With r2SCAN meta-GGA, we obtain for the 119Sn Mössbauer spectrum of La3GaSn6 (space group Cmmm) a mean isomer shift against CaSnO3 or SnO2 of 2.27 mm/s.
Calculations on Fe2NiCu (space group Pmmm) with r2SCAN meta-GGA yield a states at the Fermi level of 0.48 per eV per atom.